DFT results

- dried non-crystalline SiO2 with strained, surface-exposed Si and free OH at an areal density of 1.4 nm⁻², O atom (in C5H7O2; bonded to C, and to Si of the surface; O-C 1.27 Å, O-surface Si 1.92 Å) of reacted acetylacetone (enol) (split into C5H7O2 (on Si) and H (on O)), adsorption density 0.69 nm⁻²: r2SCAN ΔSCF on r2SCAN+rVV10 geometries (remark: not checked against measurements; one small patch, and a learned potential made the glass; the surface is metastable, as it has a lower form; other products may be lower) core-level O 1s binding-energy shift (relative to O bonded to C in gaseous Hacac) 1.25 eV, initial-state part of the O 1s shift (relative to O bonded to C in gaseous Hacac) 2.13 eV, final-state (screening) part of the O 1s shift (relative to O bonded to C in gaseous Hacac) -0.88 eV
- In-Ga-Zn oxide (amorphous, 5:1:6 metal atomic ratio), O atom (of a hydroxyl; neighbours Zn at 2.05 Å (which has 4 O), Zn at 2.06 Å (5 O), In at 2.18 Å (6 O); H at 0.999 Å; 1.0 Å from the defect) at interstitial H (charge -1; as a hydroxyl; nearest metals Zn at 2.4 Å, Zn at 2.5 Å, Zn at 2.5 Å, Ga at 2.7 Å and In at 2.8 Å): r2SCAN ΔSCF (remark: a learned potential made the glass; it may ionize in a larger cell; metals trap two of the electrons, and in HSE06 such forms are almost never as stable as charge +1; includes a lasting rearrangement of the glass; without the cell's charged background, about 0.2 eV higher per unit of positive charge) core-level O 1s binding-energy shift (relative to its element's mean in the defect-free film) 0.62 eV